Formula, Space group, System, Method, Remark, Result
Fr4TlF5, I4, "neutral Fr-on-Tl antisite, 40-atom cell", HSE06 hybrid DFT, -, mean outward shift of the defect site's first shell of neighbours 0.416 Å; largest shift of a host atom 0.416 Å
orthorhombic Ta2TiZrSi8, Amm2, "neutral Ta vacancy, 36-atom cell", r2SCAN meta-GGA, -, mean outward shift of the defect site's first shell of neighbours -0.116 Å; largest shift of a host atom 0.210 Å
tetragonal Al4InP2As3, I-4m2, "neutral antisite P on the Al sublattice (site 2 of 2), 30-atom cell", r2SCAN meta-GGA, -, mean outward shift of the defect site's first shell of neighbours 0.053 Å; largest shift of a host atom 0.121 Å
Zr2O, P312, "neutral O vacancy (site 3 of 5), 36-atom cell", r2SCAN meta-GGA, -, mean outward shift of the defect site's first shell of neighbours -0.006 Å; largest shift of a host atom 0.060 Å
tetragonal VMo2O6, P42/mnm, "neutral Mo vacancy, 36-atom cell", r2SCAN meta-GGA, -, mean outward shift of the defect site's first shell of neighbours 0.099 Å; largest shift of a host atom 0.365 Å
orthorhombic Zn7SSe6, Imm2, "neutral Zn vacancy (site 2 of 4), 28-atom cell", r2SCAN meta-GGA, -, mean outward shift of the defect site's first shell of neighbours -0.065 Å; largest shift of a host atom 0.161 Å
tetragonal Co2FeMn, I-4m2, "neutral antisite Fe on the Mn sublattice, 32-atom cell", DFT (PBEsol), doubtful, mean outward shift of the defect site's first shell of neighbours 0.001 Å; largest shift of a host atom 0.016 Å
monoclinic lithium hydroselenide, Cc, "neutral Li vacancy, 72-atom cell", DFT (PBEsol), -, mean outward shift of the defect site's first shell of neighbours -0.180 Å; largest shift of a host atom 1.236 Å
trigonal Al3GaN2As2, P3m1, "neutral antisite As on the Ga sublattice, 32-atom cell", r2SCAN meta-GGA, doubtful: the result may have an error that comes from the set-up or the analysis, mean outward shift of the defect site's first shell of neighbours 0.186 Å
Li4SrBi2, R-3m, "neutral Li vacancy (6-fold site), 49-atom cell", r2SCAN meta-GGA, -, mean outward shift of the defect site's first shell of neighbours -0.119 Å; largest shift of a host atom 0.254 Å
In6GaAs5Sb2, Cm, "neutral In vacancy (site 6 of 6), 42-atom cell", DFT (PBEsol), -, mean outward shift of the defect site's first shell of neighbours -0.558 Å; largest shift of a host atom 0.605 Å
monoclinic ZnPd2Sr, C2/m, "neutral Zn vacancy (site 2 of 2), 36-atom cell", r2SCAN meta-GGA, -, mean outward shift of the defect site's first shell of neighbours -0.003 Å; largest shift of a host atom 0.247 Å
cubic Pd7Ge, Fm-3m, "neutral Pd vacancy (next to 12 Pd), 32-atom cell", r2SCAN meta-GGA, -, mean outward shift of the defect site's first shell of neighbours -0.041 Å; largest shift of a host atom 0.041 Å
triclinic Cu8YMg3, P1, "neutral antisite Mg on the Cu sublattice (site 1 of 4), 36-atom cell", r2SCAN meta-GGA, -, mean outward shift of the defect site's first shell of neighbours 0.049 Å; largest shift of a host atom 0.105 Å
monoclinic Nb4Ta2As3P3, C2, "neutral antisite As on the Nb sublattice (site 3 of 3), 36-atom cell", r2SCAN meta-GGA, -, mean outward shift of the defect site's first shell of neighbours 0.059 Å; largest shift of a host atom 0.105 Å
cubic Ni4HfMg, F-43m, "neutral Ni vacancy, 24-atom cell", r2SCAN meta-GGA, -, mean outward shift of the defect site's first shell of neighbours -0.038 Å; largest shift of a host atom 0.044 Å
monoclinic Ta2Ba2O7, C2/m, "neutral Ta vacancy, 33-atom cell", HSE06 hybrid DFT, -, mean outward shift of the defect site's first shell of neighbours -0.447 Å; largest shift of a host atom 2.184 Å
orthorhombic CuNiYLa, Amm2, "neutral antisite Ni on the Cu sublattice, 24-atom cell", r2SCAN meta-GGA, -, mean outward shift of the defect site's first shell of neighbours -0.030 Å; largest shift of a host atom 0.071 Å
tetragonal Ga3ZnIr4Ca2, P-4m2, "neutral antisite Zn on the Ca sublattice, 30-atom cell", DFT (PBEsol), -, mean outward shift of the defect site's first shell of neighbours -0.046 Å; largest shift of a host atom 0.871 Å
UCo2Si2, Fmmm, "neutral U vacancy, 30-atom cell", DFT (PBEsol), -, mean outward shift of the defect site's first shell of neighbours -0.007 Å; largest shift of a host atom 0.146 Å
tetragonal AlPd2Nb, P4/mmm, "neutral antisite Nb on the Al sublattice, 32-atom cell", r2SCAN meta-GGA, -, mean outward shift of the defect site's first shell of neighbours 0.038 Å; largest shift of a host atom 0.073 Å
La2CoGe2, C2/m, "neutral La vacancy (8-fold site), 30-atom cell", r2SCAN meta-GGA, -, mean outward shift of the defect site's first shell of neighbours 0.025 Å; largest shift of a host atom 0.295 Å
trigonal Zn5CdS2Se4, P3m1, "neutral S vacancy (next to 3 Cd and 1 Zn), 36-atom cell", HSE06 hybrid DFT, -, mean outward shift of the defect site's first shell of neighbours -0.291 Å; largest shift of a host atom 0.484 Å
InAl2PAs2, P3m1, "neutral Al vacancy (site 3 of 4), 48-atom cell", DFT (PBEsol), -, mean outward shift of the defect site's first shell of neighbours -0.040 Å; largest shift of a host atom 0.137 Å